According to PET-OMat-S (machine-learned potential), an Y-on-Ca substitution (site 1 of 2) in GaInCa2N2 (P4mm, tetragonal) (1 out of 8) has a substitution energy E_sub of -1.61 eV.